an O vacancy near the interface of amorphous HfO2 on amorphous In3GaZn2O8, 3.3 Å into the amorphous HfO2 from interface 1, at a site bonded to 4 Hf by HISS (remark: one site in one model; shallow levels aren't counted; a nearby site is lower; a lower state of another sort isn't counted; includes a wider rearrangement of the stack; a lower structure may be missing) -> most stable charge state over the full EF range of the a-In3GaZn2O8 bandgap 2 e
missing O atom near the interface of amorphous Al2O3 with amorphous In3GaZn2O8, at a depth of 2.8 Å in amorphous In3GaZn2O8 from interface 2, with 1 Ga, 1 In and 1 Zn nearest neighbors by hybrid DFT (HSE06) (remark: one site in one model; shallow levels aren't counted; includes a wider rearrangement of the stack; a lower structure may be missing) -> most stable charge state over the full EF range of the a-In3GaZn2O8 bandgap 2 e